{"compound": "freestanding HfO₂ membrane with (100) faces and 8 cation layers, derived from the tetragonal P42/nmc polymorph", "system": "indexed on a 3.6 × 3.6 × 5.2 Å cell, with 1 HF taken up on each face per 37 Å² cell", "method": "r2SCAN+rVV10", "remark": "not checked against measurements; it may have no barrier to the lower form; sensitive to the arrangement of H; only metastable; the k-mesh can miss a band edge", "E_vac − E_CBM(bulk) averaged over both faces [eV]": 2.46}
{"compound": "polar o-phase (Pca21) ZrO₂ (100) film with 8 layers of metal ions and vacuum on both sides", "system": "polar axis c, with 2 H2O taken up on each face per 26 Å² cell", "method": "r2SCAN+rVV10", "remark": "not checked against measurements; sensitive to the arrangement of H; the k-mesh can miss a band edge", "E_vac − E_CBM(bulk) averaged over both faces [eV]": 1.92}
{"compound": "freestanding Hf₀.₅Zr₀.₅O₂ membrane with (110) faces and 6 cation layers, derived from the tetragonal P42/nmc polymorph", "system": "indexed on a 3.6 × 3.6 × 5.2 Å cell, Hf and Zr in alternate planes, with 2 HF taken up on each face per 26 Å² cell", "method": "r2SCAN+rVV10", "remark": "not checked against measurements; it may have no barrier to the lower form; sensitive to the arrangement of H; only metastable; the k-mesh can miss a band edge", "E_vac − E_CBM(bulk) averaged over both faces [eV]": 2.74}
{"compound": "freestanding (111)-oriented brookite (Pbca) TiO₂ film 3 cation layers thick", "system": "indexed on a 9.2 × 5.4 × 5.1 Å cell, bare", "method": "one-shot HSE06 on r2SCAN+rVV10 orbitals and geometries", "remark": "not checked against measurements; one-shot gaps come out too wide in this compound; the k-mesh can miss a band edge", "electron affinity referenced to the mean vacuum level of the two surfaces [eV]": 3.77, "calculated E_g (counting any surface states) [eV]": 4.52}
{"compound": "(100)-cut slab of θ-Al₂O₃ (C2/m) with 6 cationic layers and vacuum on both sides", "system": "indexed on a 11.8 × 2.9 × 5.6 Å cell, 2×1 cell, with 2 NH3 taken up on each face per 33 Å² cell", "method": "one-shot HSE06 on r2SCAN+rVV10 orbitals and geometries", "remark": "not checked against measurements; some molecules are loosely bound and turn easily; sensitive to the arrangement of H; the k-mesh can miss a band edge", "E_vac − E_CBM(bulk) averaged over both faces [eV]": -0.76}
{"compound": "unsupported AlN(100) film (NaCl structure, Fm-3m, 8 cation layers)", "system": "bare", "method": "r2SCAN+rVV10", "remark": "not checked against measurements; the k-mesh can miss a band edge", "E_vac − E_CBM(bulk) averaged over both faces [eV]": -0.72}
{"compound": "free-standing (0001) film of 6 cation layers cut from layered hexagonal (P63/mmc) GaN", "system": "indexed on a 3.3 × 3.3 × 4.7 Å cell, bare", "method": "one-shot HSE06 on r2SCAN+rVV10 orbitals and geometries", "remark": "not checked against measurements; the k-mesh can miss a band edge", "E_vac − E_CBM(bulk) averaged over both faces [eV]": 2.84}
{"compound": "(0001) slab in vacuum with 6 cation layers cleaved from bulk wurtzite ZnO (space group P6_3mc)", "system": "2×2 cell, with 2 × (NH2⁻ added on the positive face and H⁺ added on the negative face) per 36 Å² cell", "method": "r2SCAN+rVV10", "remark": "not checked against measurements; sensitive to the arrangement of H; the k-mesh can miss a band edge", "electron affinity of the P+ face measured from the bulk E_C [eV]": 3.46, "electron affinity from the bulk CBM at the negative polar surface [eV]": 3.66}
{"compound": "β-Ga₂O₃ film (C2/m phase, (001) orientation, free-standing, 6 cation layers)", "system": "indexed on a 12.2 × 3.0 × 5.8 Å cell, 2×1 cell, with 4 HF taken up on each face per 37 Å² cell", "method": "one-shot HSE06 on r2SCAN+rVV10 orbitals and geometries", "remark": "not checked against measurements; some molecules are loosely bound and turn easily; sensitive to the arrangement of H; the k-mesh can miss a band edge", "E_vac − E_CBM(bulk) averaged over both faces [eV]": 6.20}